Simulation summary

| formula | space group | case | theory | result |
|---|---|---|---|---|
| orthorhombic silicon monotelluride | Imma, #74 | - | MVS | DOS within ~0.2 eV of E_F 0.051 states/eV per atom |
| TaMoAuAl5 | Pmm2 | +1% biaxial strain in the (100) plane | r²SCAN+SOC | DOS within ~0.2 eV of E_F 0.273 states/eV per atom |
| MgInSnBi | P4mm | - | PBEsol | DOS within ~0.2 eV of E_F 0.443 states/eV per atom; Fermi-surface average of v_F 9.295 10⁵ m/s |
| hexagonal Hf3Ti3CoSeS | P-6, #174 | - | r²SCAN | DOS within ~0.2 eV of E_F 0.546 states/eV per atom; Hill-averaged shear modulus G_H 85.44 GPa; E_VRH 215.8 GPa; C11 249.6 GPa; C12 93.45 GPa; C13 107.2 GPa |
| tetragonal Zr2PdCu | P4/mmm, #123 | under uniaxial strain of +2% in the [110] direction | TPSS | DOS within ~0.2 eV of E_F 1.097 states/eV per atom; Fermi-surface average of v_F 3.357 10⁵ m/s |
| GeScGaTe4 | - | sheet | LDA | DOS within ~0.2 eV of E_F 0.403 states/eV per atom |
| B2 IrAl | Pm-3m, #221 | under 12 GPa | WC | DOS within ~0.2 eV of E_F 0.265 states/eV per atom; Fermi-surface average of v_F 4.522 10⁵ m/s |
| Nb6MoPd | Cmmm | at 12 GPa | HSE06 | DOS within ~0.2 eV of E_F 0.526 states/eV per atom |
| tetragonal Ni5InP | P4/mmm, #123 | - | HSE12s+SOC | DOS within ~0.2 eV of E_F 0.132 states/eV per atom |
| MgHf4N5 | I4/m | - | PBEsol | DOS within ~0.2 eV of E_F 0.207 states/eV per atom |
| tetragonal Ru3Ni2Cu | P4mm, #99 | -2.25% isotropic strain within the (001) plane | LDA | DOS within ~0.2 eV of E_F 1.216 states/eV per atom |
| tetragonal PrMo2Si2C | P4/mmm, #123 | -1.5% isotropic strain within the (001) plane | PBEsol | DOS within ~0.2 eV of E_F 0.516 states/eV per atom; strain energy per atom 10.47 meV atom⁻¹; average in-plane normal stress (+ tensile, − compressive) -7.129 GPa |
| TiV2W | Immm | - | AM05 | DOS within ~0.2 eV of E_F 1.365 states/eV per atom; Fermi-surface average of v_F 3.100 10⁵ m/s |
| orthorhombic ZnNi5 | Cmmm, #65 | under uniaxial strain of +3% in the [100] direction | PBEsol | DOS within ~0.2 eV of E_F 1.259 states/eV per atom; electron spin polarization in an energy window around E_F -60.39 %; highest spin moment of any atom 0.439 μ_B; strain energy per atom 4.758 meV atom⁻¹; tension-positive uniaxial stress 4.745 GPa |
| tetragonal Ti3HfCN3 | P4/mmm, #123 | under uniaxial strain of +4.5% in the [110] direction | r²SCAN | DOS within ~0.2 eV of E_F 0.390 states/eV per atom; strain energy per atom 28.44 meV atom⁻¹; tension-positive uniaxial stress 18.85 GPa |
| rhombohedral GdCuO3 | R-3c, #167 | - | HSE06 | DOS within ~0.2 eV of E_F 0.192 states/eV per atom; electron spin polarization in an energy window around E_F -8.34 %; highest spin moment of any atom 6.871 μ_B |